DFT results

Formula  Symmetry  Case  Method  Result
ErNb$_2$Fe$_9$  R-3m  (11-26) slab  DFT-r2SCAN  surface energy 2.4 J/m2
TiV$_4$W  C2/m  (001) slab  DFT-r2SCAN  surface energy 2.6 J/m2
ordered Sc$_{0.25}$Al$_{0.75}$N  Amm2  Ca atom occupying a Sc lattice site  the study of a defect (r2SCAN, against HSE06's band edges, with one trapped carrier's self-interaction removed)  defect's formation energy in mid-gap, under the growth that favours it 1.75 eV
CoSc7W12O48  P1  -  DFT-HSE06  computed band gap 4.7 eV